Formula  Symmetry  System  Functional  Remark  Result  lab value
orthorhombic HfZr<sub>3</sub>O<sub>8</sub>  Pmmm  cell parameters taken from HfTi<sub>3</sub>O<sub>8</sub>  vdW-DF-C09  -  directionally averaged hole effective mass (harmonic mean) 1.742 m_0  -
orthorhombic zinc germanium nitride  -  biaxial ε<sub>∥</sub> = +1%, (001) plane  PBE  -  directionally averaged hole effective mass (harmonic mean) 0.419 m_0; strain energy per atom 2.511 meV atom⁻¹; average in-plane normal stress (+ tensile, − compressive) 3.533 GPa  -
CdPb2Te3  C2  -  rev-vdW-DF2  -  directionally averaged hole effective mass (harmonic mean) 0.285 m_0; G<sub>Hill</sub> 14.93 GPa; Hill Young's modulus E<sub>H</sub> 38.67 GPa; Poisson's ratio (Voigt–Reuss–Hill average) 0.295; longitudinal wave speed c<sub>L</sub> in a polycrystal 2.689 km s⁻¹  -
hexagonal LuGaO<sub>3</sub>  P6<sub>3</sub>/mmc  -  PBEsol  -  directionally averaged hole effective mass (harmonic mean) 1.123 m_0  -
monoclinic Sc<sub>4</sub>InN<sub>5</sub>  C2/m  biaxial ε<sub>∥</sub> = +2%, (001) plane  r2SCAN  -  directionally averaged hole effective mass (harmonic mean) 0.561 m_0; average in-plane normal stress (+ tensile, − compressive) 7.787 GPa  -
cubic silica  Fd-3m  at 4.5 GPa  PBE  doubtful  directionally averaged hole effective mass (harmonic mean) 1.555 m_0  -
rhombohedral GaB<sub>3</sub>SbN<sub>3</sub>  R3m  -  PBE+D3  doubtful  directionally averaged hole effective mass (harmonic mean) 1.560 m_0  -
tetragonal hafnium silicate  P-42<sub>1</sub>m  at 5 GPa  LDA  -  directionally averaged hole effective mass (harmonic mean) 2.095 m_0  -
trigonal ScInN<sub>2</sub>  P-3m1  -  PBEsol  -  directionally averaged hole effective mass (harmonic mean) 0.400 m_0; G<sub>Hill</sub> 124.3 GPa; Hill Young's modulus E<sub>H</sub> 307.9 GPa; largest normal-mode wavenumber at the simulation cell's Brillouin-zone center 621.9 cm-1; ΔE relative to the P3m1 configuration -9.391 meV atom⁻¹  -
triclinic Mg<sub>4</sub>SnGeSi<sub>2</sub>N<sub>8</sub>  P1  -  PBEsol  -  directionally averaged hole effective mass (harmonic mean) 1.930 m_0  -
rhombohedral W<sub>3</sub>MoO<sub>12</sub>  R-3  biaxial ε<sub>∥</sub> = +1%, (11-20) plane  PBE  doubtful  directionally averaged hole effective mass (harmonic mean) 1.787 m_0  -
orthorhombic SnSi<sub>2</sub>Ge<sub>3</sub>  C222  -  PBEsol  doubtful: the gap is so narrow that the bands may be inverted  directionally averaged hole effective mass (harmonic mean) 0.075 m_0  -
monoclinic GaSc<sub>2</sub>AlN<sub>4</sub>  P2/m  -  PBEsol  -  directionally averaged hole effective mass (harmonic mean) 0.582 m_0  -
HgSiCS  P3m1  -  r2SCAN  -  directionally averaged hole effective mass (harmonic mean) 0.286 m_0  -
4H-silicon carbide  -  biaxial ε<sub>∥</sub> = -1.5%, (0001) plane  PBEsol+D3  -  directionally averaged hole effective mass (harmonic mean) 0.737 m_0; strain energy per atom 9.128 meV atom⁻¹; average in-plane normal stress (+ tensile, − compressive) -9.617 GPa  unstrained SiC (4H, P63mc): hole mass = 1 m_e (density-of-states)
tetragonal zirconium titanate  I4<sub>1</sub>/amd  biaxially strained by +1.5% in the (100) plane, cell otherwise fixed  PBE  -  directionally averaged hole effective mass (harmonic mean) 3.040 m_0; strain energy per atom 7.040 meV atom⁻¹; average in-plane normal stress (+ tensile, − compressive) 6.022 GPa  -
trigonal MgCdTe<sub>2</sub>  P3m1  -  GLLB-SC  -  directionally averaged hole effective mass (harmonic mean) 0.380 m_0  -
rhombohedral YScInAlO<sub>6</sub>  R3  +3% [1-100] uniaxial strain  PBE  doubtful  directionally averaged hole effective mass (harmonic mean) 1.660 m_0  -
tetragonal Sr<sub>2</sub>CaTi<sub>3</sub>O<sub>9</sub>  P4/mmm  at 4.5 GPa  LDA  doubtful  directionally averaged hole effective mass (harmonic mean) 1.103 m_0  -
monoclinic Ti<sub>3</sub>SiO<sub>8</sub>  P2/m  biaxial ε<sub>∥</sub> = -3.6%, (001) plane  GFN1-xTB (tight binding)  -  directionally averaged hole effective mass (harmonic mean) 0.946 m_0; strain energy per atom 24.82 meV atom⁻¹; average in-plane normal stress (+ tensile, − compressive) -12.66 GPa  -
WMoS4  Pmma  at 4 GPa  GFN1-xTB (tight binding)  -  directionally averaged hole effective mass (harmonic mean) 0.710 m_0  -
monoclinic KH<sub>2</sub>PO<sub>3</sub>S  Cm  -  PBEsol  doubtful  directionally averaged hole effective mass (harmonic mean) 7.111 m_0  -
monoclinic SnZnO<sub>2</sub>  Cm  -  rev-vdW-DF2  doubtful  directionally averaged hole effective mass (harmonic mean) 1.714 m_0  -
rhombohedral GaLu<sub>3</sub>O<sub>6</sub>  R3  -  r2SCAN  doubtful  directionally averaged hole effective mass (harmonic mean) 1.292 m_0  -